{"compound": "SbBN2", "space_group": "Pmma", "system": "on the lattice of AlBN2", "method": "vdW-DF", "mean density of states in a window of roughly ±0.2 eV centred on EF [states/eV per atom]": 0.345}
{"compound": "WPI", "system": "2D sheet, in the unit cell of WPBr", "method": "DFT (r2SCAN)", "remark": "doubtful", "E_vac − E_CBM [eV]": 5.80}